Relaxed structures from a DFT study of Ga on P's site at the In core of the 90° Shockley partial in InP (F-43m)

They can include metastable forms and reference structures, such as a clean host or a free molecule. Learned potentials proposed many of the starting structures, and made any amorphous part.

The defect in the dipole's cell (GaIn288P287, charge +2), relaxed in r2SCAN:
576
Lattice="20.4103 -20.5032 0.021 22.9027 20.5032 -0.0398 0 0 16.707" pbc="T T T"
P 11.419 -10.696 0.021
P 21.136 -7.267 0.001
P 28.304 -7.239 0
In 8.988 -6.379 0.014
In 23.543 -6.396 -0.001
In 30.706 -6.412 0.022
P 37.71 -3.923 -0.003
P 8.965 -3.81 0.016
P 30.786 -3.849 0.007
In 4.013 -2.992 0.006
P 3.66 -0.438 0.021
In 14.227 0.512 0.025
P 36.889 2.927 -0.011
P 7.968 3.04 -0.001
In 17.277 3.838 -0.005
In 24.457 3.862 -0.017
P 31.878 6.345 0.036
P 17.396 6.394 0.003
P 24.582 6.417 -0.009
In 34.305 7.226 -0.009
In 12.68 7.306 -0.01
In 19.798 7.255 -0.006
In 27.008 7.261 -0.003
P 12.661 9.836 -0.007
P 19.835 9.812 0.001
P 27.055 9.825 -0.009
In 15.059 10.654 0.035
In 22.233 10.683 -0.011
In 29.477 10.677 0.005
P 22.2 13.245 -0.019
P 29.47 13.247 -0.016
In 17.408 14.035 -0.005
In 24.607 14.1 -0.024
In 8.685 0.562 0.1
In 31.86 3.768 0.11
P 15.019 13.197 0.089
In 33.192 -3.08 0.288
P 33.941 -0.611 0.9
P 36.016 -0.628 1.737
P 12.79 -3.864 2.028
P 30.039 -0.491 2.003
P 15.636 -0.422 2.005
P 22.897 -0.428 2.045
In 18.087 0.419 2.045
In 25.348 0.448 1.986
In 40.891 0.442 2.018
In 23.254 17.508 2.039
P 22.901 20.058 2.005
P 17.649 -17.516 2.08
In 20.058 -16.654 2.082
P 19.924 -14.102 2.087
P 27.088 -14.026 2.075
In 15.034 -13.29 2.096
In 22.325 -13.241 2.086
P 15.041 -10.713 2.095
P 22.29 -10.685 2.085
P 29.447 -10.622 2.086
In 31.865 -9.865 2.095
In 10.212 -9.804 2.115
In 17.463 -9.838 2.094
In 24.683 -9.811 2.087
P 17.516 -7.269 2.096
P 24.72 -7.258 2.084
P 31.851 -7.334 2.094
P 10.237 -7.219 2.106
In 12.696 -6.417 2.078
In 19.941 -6.411 2.089
In 27.116 -6.402 2.083
P 5.28 -3.808 2.102
P 20.085 -3.849 2.089
P 27.222 -3.848 2.073
In 36.525 -3.139 2.099
In 15.248 -2.973 2.067
In 22.51 -2.972 2.075
In 29.62 -3.031 2.091
In 7.711 -2.914 2.107
P 7.395 -0.346 2.149
In 4.904 0.442 2.089
In 11.476 0.742 2.13
P 4.426 2.977 2.067
P 18.441 2.964 2.074
P 25.681 2.991 2.056
P 11.375 3.244 2.136
In 35.548 3.704 2.075
In 20.852 3.843 2.07
In 28.143 3.817 2.067
In 6.764 3.941 2.063
In 13.807 3.96 2.094
P 35.51 6.298 2.066
P 20.981 6.4 2.082
P 28.229 6.383 2.077
P 13.839 6.489 2.094
In 30.667 7.219 2.128
In 16.249 7.275 2.096
In 23.387 7.275 2.079
In 9.051 7.353 2.057
P 16.252 9.817 2.116
P 23.436 9.836 2.079
P 30.7 9.8 2.092
In 18.646 10.666 2.091
In 25.85 10.695 2.077
P 18.601 13.218 2.091
P 25.834 13.261 2.067
In 20.989 14.086 2.071
In 28.253 14.125 2.071
P 20.865 16.643 2.05
In 34.235 -6.523 2.224
P 33.031 2.878 2.247
P 34.174 -3.988 2.411
In 32.347 0.414 2.645
P 39.595 -0.441 4.035
In 28.81 0.428 4.035
In 37.107 0.421 3.983
In 11.622 -2.98 4.123
P 12.343 -0.49 4.138
P 3.6 -0.443 4.109
P 26.416 -0.43 4.124
In 1.179 0.43 4.118
In 21.703 0.434 4.142
P 36.863 2.961 4.143
In 39.304 3.825 4.122
In 24.473 3.851 4.145
P 24.467 16.648 4.132
In 19.657 17.523 4.125
P 21.245 -17.526 4.171
In 23.635 -16.657 4.172
P 16.285 -14.12 4.178
P 23.513 -14.105 4.175
In 18.702 -13.256 4.173
In 25.893 -13.224 4.179
P 11.424 -10.711 4.193
P 18.681 -10.696 4.175
P 25.853 -10.678 4.177
In 13.846 -9.827 4.19
In 21.092 -9.833 4.174
In 28.24 -9.829 4.176
P 13.885 -7.251 4.194
P 21.139 -7.274 4.172
P 28.246 -7.296 4.176
In 30.663 -6.573 4.188
In 16.316 -6.385 4.182
In 23.542 -6.399 4.171
In 9.034 -6.282 4.191
P 30.642 -4.054 4.165
P 37.72 -3.9 4.199
P 16.43 -3.811 4.187
P 23.677 -3.842 4.163
P 9.062 -3.667 4.196
In 3.967 -2.992 4.168
In 18.891 -2.976 4.174
In 26.081 -2.976 4.158
P 19.243 -0.428 4.168
In 14.724 0.429 4.215
P 29.341 2.945 4.179
P 14.919 2.987 4.157
P 22.046 2.981 4.15
P 7.868 3.121 4.167
In 17.315 3.846 4.175
In 10.202 4.077 4.235
P 31.873 6.336 4.24
P 17.404 6.399 4.184
P 24.597 6.413 4.158
P 10.236 6.588 4.162
In 34.308 7.208 4.162
In 12.656 7.323 4.181
In 19.803 7.255 4.174
In 27.021 7.269 4.161
P 19.832 9.809 4.176
P 27.075 9.838 4.16
P 12.648 9.856 4.177
In 15.061 10.632 4.212
In 22.229 10.678 4.168
In 29.499 10.709 4.171
P 22.19 13.236 4.159
P 29.513 13.293 4.156
In 17.408 14.049 4.184
In 24.593 14.09 4.151
In 31.842 3.759 4.331
P 15.038 13.167 4.263
In 8.388 0.604 4.357
In 32.929 -3.113 4.49
P 32.247 -0.627 5.127
In 10.808 0.621 5.792
P 30.165 -0.622 5.945
P 36.142 -0.502 6.131
In 40.84 0.423 6.13
In 29.582 -3.114 6.238
P 6.995 -0.447 6.249
P 22.881 -0.426 6.238
In 25.305 0.462 6.233
P 25.659 3.003 6.246
P 11.421 3.075 6.21
In 20.885 3.843 6.248
In 28.107 3.847 6.238
P 13.832 6.438 6.247
In 23.399 7.265 6.249
In 25.846 10.672 6.249
P 25.809 13.233 6.239
In 20.984 14.092 6.243
In 28.223 14.083 6.235
P 20.851 16.651 6.219
In 23.24 17.513 6.215
P 22.878 20.065 6.157
P 17.615 -17.531 6.254
In 20.027 -16.667 6.256
P 19.909 -14.112 6.265
P 27.074 -14.043 6.282
In 15.081 -13.252 6.273
In 22.31 -13.249 6.263
P 15.066 -10.687 6.274
P 22.28 -10.692 6.266
P 29.44 -10.615 6.274
In 10.219 -9.803 6.278
In 17.485 -9.827 6.264
In 24.672 -9.817 6.264
In 31.857 -9.848 6.29
P 17.534 -7.264 6.258
P 24.707 -7.265 6.263
P 31.851 -7.313 6.299
P 10.238 -7.213 6.275
In 19.955 -6.407 6.26
In 27.103 -6.424 6.267
In 12.678 -6.346 6.282
P 5.211 -3.862 6.252
P 27.185 -3.875 6.26
P 12.746 -3.756 6.301
P 20.097 -3.847 6.252
In 22.518 -2.971 6.253
In 36.522 -3.048 6.272
In 7.615 -2.946 6.252
In 15.247 -2.939 6.3
In 4.628 0.427 6.256
In 18.114 0.428 6.306
P 4.371 2.981 6.257
P 18.479 2.973 6.258
In 35.646 3.828 6.276
In 6.723 3.915 6.261
In 13.815 3.893 6.251
P 20.994 6.401 6.258
P 28.219 6.406 6.258
P 35.562 6.386 6.252
In 30.655 7.246 6.303
In 16.234 7.263 6.274
In 9.034 7.359 6.253
P 16.245 9.807 6.298
P 23.433 9.824 6.253
P 30.699 9.82 6.266
In 18.642 10.654 6.264
P 18.603 13.204 6.263
In 34.246 -6.515 6.366
P 15.661 -0.396 6.413
P 33.221 2.934 6.429
P 34.201 -3.974 6.483
In 33.855 0.461 6.816
P 10.495 -0.477 8.083
P 26.605 -0.417 8.25
In 29.103 0.44 8.186
In 37.385 0.394 8.167
P 16.478 -3.855 8.348
P 8.86 -3.848 8.345
P 23.688 -3.829 8.344
In 3.967 -3.012 8.345
In 11.276 -2.943 8.281
In 26.092 -2.946 8.341
P 39.782 -0.455 8.277
In 1.097 0.421 8.332
In 8.136 0.437 8.321
In 21.729 0.439 8.336
P 36.89 2.923 8.344
P 7.932 3.001 8.313
P 22.05 2.986 8.346
P 29.375 2.978 8.307
P 15.004 3.107 8.339
In 39.308 3.831 8.323
In 17.381 3.909 8.346
In 24.47 3.862 8.34
In 10.271 3.967 8.275
P 24.588 6.416 8.346
P 10.243 6.498 8.308
In 34.308 7.227 8.343
In 12.654 7.286 8.328
In 19.832 7.285 8.347
P 12.65 9.82 8.34
P 27.051 9.815 8.344
In 22.239 10.689 8.341
P 22.188 13.245 8.335
P 29.443 13.225 8.333
In 17.405 14.032 8.348
In 24.592 14.089 8.326
P 24.461 16.646 8.309
In 19.659 17.492 8.319
P 21.219 -17.529 8.353
In 23.601 -16.649 8.354
P 16.294 -14.118 8.362
P 23.507 -14.095 8.358
In 18.708 -13.251 8.359
In 25.881 -13.186 8.353
P 11.421 -10.692 8.373
P 18.683 -10.691 8.355
P 25.871 -10.64 8.356
In 13.846 -9.823 8.36
In 21.093 -9.827 8.355
In 28.263 -9.772 8.357
P 21.141 -7.266 8.352
P 13.897 -7.247 8.35
P 28.3 -7.227 8.359
In 8.956 -6.41 8.359
In 16.337 -6.414 8.352
In 23.545 -6.39 8.352
In 30.706 -6.41 8.375
P 37.71 -3.925 8.351
P 30.787 -3.847 8.361
In 18.923 -2.996 8.351
P 3.519 -0.469 8.361
P 19.316 -0.455 8.362
P 31.879 6.348 8.389
P 17.437 6.448 8.358
In 27.011 7.255 8.35
P 19.842 9.834 8.355
In 15.049 10.646 8.385
In 29.472 10.66 8.357
P 15.015 13.19 8.441
In 14.528 0.599 8.516
In 31.86 3.769 8.462
In 33.195 -3.08 8.641
P 33.946 -0.612 9.254
In 12.016 0.662 9.73
P 36.021 -0.63 10.092
P 12.737 -3.709 10.322
In 25.362 0.451 10.345
P 11.444 3.094 10.328
P 17.643 -17.522 10.445
P 19.92 -14.104 10.448
P 27.082 -14.052 10.427
In 15.036 -13.297 10.447
In 22.318 -13.239 10.449
P 15.048 -10.721 10.44
P 22.288 -10.684 10.444
P 29.443 -10.638 10.433
In 31.858 -9.871 10.44
In 17.469 -9.845 10.445
In 24.68 -9.807 10.445
P 17.527 -7.278 10.446
P 24.719 -7.254 10.44
P 31.848 -7.339 10.445
P 10.241 -7.205 10.445
In 19.949 -6.415 10.443
In 27.114 -6.396 10.442
In 12.674 -6.309 10.402
P 5.217 -3.853 10.449
P 20.099 -3.853 10.444
P 27.221 -3.842 10.429
In 15.269 -2.958 10.412
In 22.519 -2.968 10.431
In 29.621 -3.029 10.444
P 30.036 -0.489 10.354
P 22.917 -0.426 10.413
In 4.681 0.428 10.43
In 40.886 0.436 10.399
P 4.393 2.978 10.417
P 18.477 2.976 10.441
P 25.686 2.995 10.418
In 35.548 3.702 10.429
In 20.878 3.85 10.439
In 28.148 3.82 10.425
In 6.741 3.913 10.354
In 13.809 3.986 10.39
P 35.51 6.297 10.419
P 20.992 6.405 10.437
P 28.233 6.386 10.434
P 13.843 6.509 10.432
In 9.048 7.335 10.38
In 16.254 7.286 10.446
In 23.395 7.273 10.436
P 23.432 9.831 10.433
P 30.706 9.805 10.447
In 18.646 10.672 10.446
In 25.844 10.68 10.431
P 18.599 13.222 10.447
P 25.81 13.241 10.42
In 20.987 14.087 10.428
In 28.225 14.086 10.424
P 20.861 16.644 10.41
In 23.249 17.507 10.403
P 22.899 20.058 10.416
In 20.048 -16.656 10.452
In 10.22 -9.795 10.465
In 36.526 -3.142 10.455
In 7.648 -3.028 10.474
P 7.132 -0.477 10.462
P 15.806 -0.448 10.476
In 18.203 0.424 10.472
In 30.671 7.223 10.483
P 16.252 9.825 10.468
In 34.233 -6.527 10.576
P 33.03 2.879 10.601
P 34.174 -3.992 10.764
In 32.347 0.414 10.995
P 11.998 -0.329 12.178
In 37.103 0.421 12.342
P 39.59 -0.443 12.41
In 28.814 0.43 12.391
In 10.316 4.009 12.388
P 21.259 -17.527 12.537
In 23.647 -16.656 12.544
P 16.284 -14.122 12.532
P 23.516 -14.107 12.537
In 18.7 -13.257 12.533
In 25.896 -13.229 12.528
P 11.423 -10.707 12.545
P 18.681 -10.698 12.532
P 25.856 -10.684 12.53
In 13.842 -9.817 12.514
In 21.09 -9.834 12.531
In 28.245 -9.839 12.527
P 21.14 -7.276 12.529
P 28.247 -7.304 12.529
P 13.882 -7.239 12.485
In 30.663 -6.576 12.54
In 16.321 -6.398 12.527
In 23.541 -6.397 12.527
In 9.037 -6.306 12.54
P 30.641 -4.056 12.517
P 16.44 -3.832 12.526
P 23.68 -3.842 12.52
P 9.07 -3.692 12.529
In 3.977 -3.002 12.542
In 18.899 -2.985 12.525
In 26.083 -2.974 12.516
In 11.607 -2.886 12.481
P 26.422 -0.429 12.485
In 1.2 0.429 12.532
In 14.546 0.415 12.501
In 21.748 0.434 12.527
In 7.905 0.656 12.53
P 29.343 2.946 12.536
P 14.874 2.983 12.482
P 22.05 2.983 12.526
P 36.86 2.961 12.499
P 7.927 3.145 12.485
In 17.283 3.831 12.513
In 39.302 3.824 12.483
In 24.476 3.854 12.51
P 17.397 6.39 12.532
P 24.598 6.415 12.519
P 10.244 6.531 12.466
In 34.308 7.211 12.514
In 12.652 7.327 12.512
In 19.797 7.25 12.523
In 27.022 7.269 12.519
P 19.831 9.806 12.529
P 27.074 9.838 12.516
P 12.642 9.857 12.527
In 22.229 10.677 12.522
In 29.498 10.706 12.527
P 22.191 13.236 12.515
P 29.51 13.29 12.507
In 17.407 14.048 12.541
In 24.595 14.09 12.51
P 24.474 16.65 12.495
In 19.657 17.522 12.487
P 37.72 -3.901 12.556
P 3.641 -0.444 12.578
P 19.308 -0.445 12.581
P 31.874 6.338 12.595
In 15.058 10.63 12.564
P 15.035 13.166 12.618
In 31.843 3.761 12.685
In 32.929 -3.116 12.842
P 32.246 -0.629 13.478
P 30.166 -0.625 14.299
In 11.393 0.771 14.352
P 36.132 -0.504 14.485
In 40.848 0.428 14.498
P 11.393 3.261 14.536
P 22.889 20.065 14.548
P 17.625 -17.525 14.613
In 20.04 -16.665 14.62
P 19.912 -14.11 14.623
P 27.102 -14.041 14.624
In 15.076 -13.245 14.62
In 22.313 -13.248 14.624
P 15.058 -10.681 14.608
P 22.28 -10.693 14.622
P 29.454 -10.64 14.615
In 10.217 -9.806 14.634
In 17.479 -9.829 14.617
In 24.673 -9.818 14.615
In 31.862 -9.848 14.645
P 17.529 -7.268 14.611
P 24.707 -7.268 14.617
P 10.24 -7.22 14.627
In 12.69 -6.385 14.588
In 19.951 -6.413 14.615
In 27.105 -6.43 14.619
P 20.096 -3.856 14.608
P 27.186 -3.881 14.614
P 5.275 -3.822 14.616
P 12.764 -3.82 14.584
In 29.582 -3.117 14.591
In 7.716 -2.98 14.62
In 15.231 -2.976 14.623
In 22.517 -2.978 14.611
In 36.519 -3.049 14.627
P 22.904 -0.436 14.618
In 18.034 0.416 14.634
In 25.32 0.462 14.601
P 4.447 2.977 14.605
P 18.423 2.96 14.612
P 25.663 3.003 14.607
In 20.843 3.835 14.606
In 28.109 3.848 14.597
In 35.643 3.83 14.629
In 6.79 3.928 14.638
In 13.832 3.959 14.574
P 20.978 6.394 14.612
P 28.219 6.407 14.615
P 35.559 6.388 14.605
P 13.84 6.487 14.595
In 9.072 7.328 14.581
In 16.249 7.278 14.622
In 23.388 7.266 14.605
P 23.436 9.828 14.608
P 30.697 9.82 14.622
In 18.649 10.658 14.618
In 25.851 10.684 14.604
P 18.609 13.207 14.619
P 25.831 13.252 14.595
In 20.99 14.095 14.601
In 28.25 14.108 14.595
P 20.861 16.653 14.577
In 23.252 17.515 14.58
P 31.85 -7.314 14.652
In 34.245 -6.515 14.721
P 7.377 -0.398 14.739
P 15.544 -0.413 14.692
In 4.845 0.434 14.665
In 30.654 7.247 14.66
P 16.252 9.818 14.652
P 34.198 -3.975 14.837
P 33.219 2.934 14.783
In 33.849 0.461 15.17
In 29.108 0.436 16.543
In 37.375 0.398 16.516
Ga 11.435 -0.473 16.573
P 39.767 -0.458 16.625
P 26.614 -0.424 16.612
P 21.262 -17.525 16.7
In 23.654 -16.657 16.711
P 16.288 -14.107 16.713
P 23.527 -14.101 16.705
In 18.704 -13.246 16.713
In 25.898 -13.184 16.702
P 18.677 -10.686 16.711
P 25.878 -10.639 16.702
In 13.848 -9.836 16.705
In 21.089 -9.826 16.709
In 28.275 -9.787 16.701
P 13.895 -7.268 16.684
In 16.328 -6.414 16.703
P 16.461 -3.853 16.695
P 23.687 -3.836 16.7
In 11.458 -3.026 16.681
In 18.907 -3.003 16.697
In 26.092 -2.952 16.695
P 19.267 -0.457 16.684
In 1.195 0.43 16.676
In 21.693 0.435 16.68
P 14.855 3.02 16.693
P 22.031 2.98 16.691
P 29.377 2.974 16.662
In 39.306 3.839 16.674
In 10.275 4.036 16.693
P 10.265 6.552 16.682
P 24.499 16.663 16.663
In 19.659 17.492 16.671
